{"compound": "B1 magnesium oxide", "system": "Ti_Mg–B_Mg center", "method": "hybrid DFT (HSE06)", "remark": "B_Mg–Ti_Mg(-3) can rearrange into a lower defect; B_Mg–Ti_Mg(-3) has rearranged away from the named sites; the host may rearrange around B_Mg–Ti_Mg(-3); some electrons of B_Mg–Ti_Mg(-3) may be the host's own; B_Mg–Ti_Mg can rearrange into a lower defect", "net spin moment (charge -3) [μB]": 0}